| crystal | symmetry | method | largest site-resolved magnetic moment [μ_B] | J_s [T] | energy of the lowest non-ferromagnetic order relative to the ferromagnetic state [meV per magnetic atom] |
|---|---|---|---|---|---|
| NaRuO3 | Cmcm | r²SCAN | 1.46 | 0.00 | -39 |